Compound; Symmetry; Functional; Density of states within about 0.4 eV of the Fermi level [states/eV per atom]
PbGeCSi; R3m, #160; LDA; 0.074